Simulation summary

- β-silicon nitride, nitrogen vacancies, +1 charged defect at the 2c N site on the threefold rotation axis: DFT-HSE06 (remark: a lower structure may have been missed; this charge state may not be the stable one) vacancy–Si distance (3 nearest Si atoms) 1.73 Å
- amorphous In-Ga-Zn oxide (In:Ga:Zn = 5:1:6), In atom (bonded to 5 O at 2.09 to 2.31 Å), defect-free, quenched sample 2: DFT-r2SCAN (remark: such values missed their lab check, which had only other elements; a learned potential made the glass) QCC C_Q for In-115 336 MHz, quadrupolar asymmetry 0.42
- low-density non-crystalline SiO₂, reaction Si-O + H2O → Si-OH + H-O of one molecule with one Si-O bond, for cleavage of one 1.63 Å bond selected for a low transition-state energy, where the attacked Si has 4 O neighbors and the departing O has 2 Si neighbors, with an Si–O–Si angle of 125°: rev-vdW-DF2 on r2SCAN+rVV10 geometries (remark: not checked against measurements; the glass is a bond-switching model) initial-state energy (molecule next to the bond) referenced to the free gas and the bare glass -0.50 eV
- an isolated pair of neutral Ge and Ir atoms, lowest electronic state found, classical scattering by the repulsive part of the potential, by centre-of-mass energy: scalar-relativistic CCSD(T) (remark: not checked against measurements) momentum transfer cross-section σ_mt at a collision energy of 100 eV 4.61 Å², momentum transfer cross-section σ_mt at a collision energy of 300 eV 3.03 Å²
- bare rutile TiO2(110), reaction Ti* + 4 CH3OH(g) → Ti vacancy holding 4 H + Ti(OCH3)4(g) at a top Ti atom (originally bonded to 5 O), 1.15 nm² cell: r2SCAN+rVV10 (remark: this method missed its lab check on which materials etch; sensitive to the slab's thickness) energy change of the overall reaction per etched atom -0.98 eV
- gaseous Ru(chd)(CO)2, name: dicarbonyl(1,3-cyclohexadiene)ruthenium: ωB97M-V//ωB97X-D3(BJ) energy of the relaxed cation relative to the cation at the neutral geometry -1.14 eV, energy of the relaxed anion relative to the anion at the neutral geometry -0.21 eV
- pristine C54-TiSi₂(001), bis(cyclopentadienyl)ruthenium adsorbed, cell footprint 1.57 nm²: r2SCAN+rVV10 (remark: not checked against measurements; includes a rearrangement of the surface; the adsorbed molecule has a nearly broken bond; the slab has a lower form) molecular ΔE_ads (negative for binding) -2.24 eV
- gaseous [LiBr]2, name: lithium bromide dimer: ωB97X-D3(BJ) vibrational zero-point energy 0.127 eV
- one W-for-Al substitution 5.8 Å deep in RuAl(100) with Al termination: RPBE on rescaled rev-vdW-DF2 geometries (remark: the same calculation in rev-vdW-DF2 missed its lab check on pure metals) E_sub (W replacing Al, solid W and Al as references) 0.29 eV
- clean Si(111)-2×2 with adatoms, band of the umbrella of SiH3 bonded to Si (2 modes per cell) at the reacting site after the step Si2H6(g) → SiH3* + SiH3* (at an adatom and the nearest rest atom (bare Si and bare Si)), cell covering 1.5 square nanometres: r2SCAN+rVV10 (remark: not checked against measurements; this method's intensities are noisy on Si and Ge, and weak ones by twofold or more; the product may have lower forms) IR intensity per cell from the dynamic dipole normal to the surface 270 km/mol
- Ru(0001), with a quarter layer of O in hcp hollows (2×2), reaction Hf(NEtMe)4 → C12H31HfN4* + H* (by C-H scission, on the surface's metal atoms; Hf(NEtMe)4 = tetrakis(ethylmethylamido)hafnium), 1.01 nm² cell, gas at 10 Pa: transition-state theory on rev-vdW-DF2//r2SCAN+rVV10 (remark: this method missed its lab check on sticking probabilities; crowded by its periodic images; with estimated vibrations) Arrhenius activation energy referenced to the adsorbed state at 250 °C 0.20 eV, log10 of the first-order rate constant for reaction of the adsorbed species, in s⁻¹, at 250 °C 12.2, log10(k_rev/s⁻¹) at 250 °C 12.6, log10 of the reactive sticking coefficient at 250 °C 0.0
- one Cl atom replacing one O atom in a-InGaZnO₄, at an O site originally bonded to In at 2.06 Å, Zn at 2.16 Å, In at 2.21 Å, In at 2.24 Å, Fermi level at the conduction band minimum, against ½Cl2 and ½O2: DFT-r2SCAN (remark: a learned potential made the glass; not checked against measurements; one site in one model; in a larger cell the conduction band may take its electrons; the ion has left its site, so it's more like an interstitial near a neutral vacancy; includes a lasting rearrangement of the glass) defect formation energy, q = -1 2.87 eV